Calculated properties

Crystal, Space group, Functional, Rms displacement along one axis at 298 K (P) [Å]
phosphorus (P), P-3m1, r2SCAN+rVV10, 0.117